Crystal  Case  Method  Remark  Result
H_i near the a-HfO₂/a-SiO₂ interface  depth of 0.7 Å in amorphous SiO₂ from interface 2, 1 O neighbor(s) in charge state +1, 1 Hf neighbor(s) in charge state -1  hybrid DFT (HSE06)  one site in one model; its depth differs with its charge; this method missed its lab check  +1/-1 trap level above the valence band edge of amorphous HfO₂ 3.79 eV; depth of the (+1/-1) defect level below the conduction band edge of amorphous HfO₂ 1.77 eV; +1/-1 trap level above the valence band edge of amorphous SiO₂ 4.26 eV; depth of the (+1/-1) defect level below the conduction band edge of amorphous SiO₂ 3.21 eV
H_i near the a-HfO₂/a-Al₂O₃ interface  depth of 1.4 Å in amorphous Al₂O₃ from interface 2, 1 O neighbor(s) in charge state +1, 2 Hf neighbor(s) in charge state -1  DFT (r2SCAN)  one site in one model; a metastable level in HSE06; the H stays a proton, with its electrons on the stack's own atoms; the same calculation in HSE06 missed its lab check  +1/0 trap level above the valence band edge of amorphous HfO₂ 3.80 eV